Calculated properties

Calculations on cubic BTO (biaxial ε∥ = -0.8%, (001) plane) with PET-OMat-S (machine-learned potential) yield a strain energy of 1.627 meV atom⁻¹ and an average in-plane normal stress (+ tensile, − compressive) of -2.521 GPa.

With DFT (PBEsol), we obtain for a nanosheet of tin(IV) sulfide (+3% in-plane biaxial strain) a strain energy of 18.11 meV atom⁻¹ and an average in-plane stress (tensile positive) of 2.315 N/m.

With PET-OMAD-S+D3(BJ) (machine-learned potential), we obtain for WMoS2Se2 in Cm (+2.4% uniaxial strain along [001]) a strain energy of 6.116 meV atom⁻¹ and a tension-positive uniaxial stress of 4.633 GPa.

With PET-MAD-S 1.6 (machine-learned potential), we obtain for InScN₂ in P3m1 (biaxial ε∥ = -1%, (0001) plane) a strain energy of 1.761 meV atom⁻¹ and an average in-plane normal stress (+ tensile, − compressive) of -1.935 GPa.

With MACE-MPA-0 (machine-learned potential), we obtain for CrFeAs2 in P-3m1 (+1% biaxial strain in the (0001) plane) (remark: doubtful: it relaxed to a cell whose proportions differ from the given one's by over 8%) a strain energy of 0.475 meV atom⁻¹ and an average in-plane normal stress (+ tensile, − compressive) of 0.481 GPa.

With PBEsol+D3, we obtain for Ba2Zn3As2O2 in I4/mmm (-3% biaxial strain in the (100) plane) a strain energy of 15.14 meV atom⁻¹ and an average in-plane normal stress (+ tensile, − compressive) of -4.702 GPa.

Calculations on Cd₈SSeTe₆ in Pmm2 (biaxial ε∥ = +0.5%, (100) plane) with Stillinger-Weber (force field) yield a strain energy of 0.405 meV atom⁻¹ and an average in-plane normal stress (+ tensile, − compressive) of 0.412 GPa.

Calculations on Li16Ta2N8O in R-3 (+1.5% biaxial strain in the (0001) plane) with MACE-MPA-0 (machine-learned potential) yield a strain energy of 2.215 meV atom⁻¹ and an average in-plane normal stress (+ tensile, − compressive) of 2.322 GPa.

Calculations on cubic ETO (biaxial ε∥ = -2.4%, (110) plane) with SevenNet-0 (machine-learned potential) yield a strain energy of 15.23 meV atom⁻¹ and an average in-plane normal stress (+ tensile, − compressive) of -8.627 GPa.

With GFN1-xTB (tight binding), we obtain for MnP-type nickel monosilicide in Pnma (biaxial ε∥ = +1%, (001) plane) (remark: doubtful: it relaxed to a cell whose proportions differ from the given one's by over 8%) a strain energy of 1.072 meV atom⁻¹ and an average in-plane normal stress (+ tensile, − compressive) of 1.220 GPa.

Calculations on L12 AuCu₃ (sheared by +0.75% between the [110] and [001] axes) with EAM (force field) yield a strain energy of 0.178 meV atom⁻¹ and a shear stress τ of 0.583 GPa.

Calculations on Mg2GeO4 in P-3m1 (-0.8% uniaxial strain along [11-20]) with PET-MAD-S 1.6+D3(BJ) (machine-learned potential) yield a strain energy of 0.358 meV atom⁻¹ and a tension-positive uniaxial stress of -1.317 GPa.

With DFT (PBEsol), we obtain for tungsten(VI) oxide in Pm3̄m (biaxial ε∥ = -0.75%, (001) plane) a strain energy of 3.400 meV atom⁻¹ and an average in-plane normal stress (+ tensile, − compressive) of -5.420 GPa.

Calculations on IrPtNi₆Si₈ in Pm (biaxial ε∥ = -1.2%, (001) plane) with GFN1-xTB (tight binding) (remark: doubtful: it relaxed to a cell whose proportions differ from the given one's by over 8%) yield a strain energy of 1.837 meV atom⁻¹ and an average in-plane normal stress (+ tensile, − compressive) of -1.489 GPa.

With DFT (PBE), we obtain for a sheet of BiScSTe2 (+2% biaxial strain in its plane) a strain energy of 5.239 meV atom⁻¹ and an average in-plane stress (tensile positive) of 1.498 N/m.

With vdW-DF-cx, we obtain for a nanosheet of ZrSeTe (+3% in-plane biaxial strain) a strain energy of 17.03 meV atom⁻¹ and an average in-plane stress (tensile positive) of 1.925 N/m.

With DFT (PBEsol), we obtain for a nanosheet of WMoSe₄ (uniaxial strain of +1.5% in the sheet plane, transverse to the shortest primitive vector, no Poisson relaxation) a strain energy of 2.476 meV atom⁻¹ and a uniaxial membrane stress (negative in compression) of 1.764 N/m.

With DFT (PBEsol), we obtain for GaAlN₂ in R3m (sheared by +2.25% between the [112̄0] and [11̄00] axes) a strain energy of 2.274 meV atom⁻¹ and a shear stress τ of 2.966 GPa.

Calculations on orthorhombic dicalcium silicide (-3% [010] uniaxial strain) with SevenNet-0+D3(BJ) (machine-learned potential) yield a strain energy of 2.678 meV atom⁻¹ and a tension-positive uniaxial stress of -1.144 GPa.

With SevenNet-l3i5 (machine-learned potential), we obtain for Zn₂GaAl₃O₈ in Cm (-1% [001] uniaxial strain) a strain energy of 0.470 meV atom⁻¹ and a tension-positive uniaxial stress of -1.461 GPa.

Calculations on Pd₂Ag₇Cu₃Sn₄ in Pm (-2.4% [001] uniaxial strain) with DFT (PBEsol) (remark: doubtful) yield a strain energy of 2.776 meV atom⁻¹.

With PET-OMAD-S (machine-learned potential), we obtain for WMo₃C₄ in P6₃/mmc (biaxial ε∥ = +1.2%, (0001) plane) a strain energy of 5.848 meV atom⁻¹ and an average in-plane normal stress (+ tensile, − compressive) of 7.447 GPa.

With EAM (force field), we obtain for Fe₂CoPd₃Ni₂ in Pmmm (under biaxial strain of +3% in the (100) plane, other dimensions fixed) a strain energy of 23.01 meV atom⁻¹ and an average in-plane normal stress (+ tensile, − compressive) of 9.066 GPa.

With CHGNet 0.3.0 (machine-learned potential), we obtain for copper (biaxial ε∥ = +1.6%, (001) plane) a strain energy of 1.473 meV atom⁻¹ and an average in-plane normal stress (+ tensile, − compressive) of 1.252 GPa.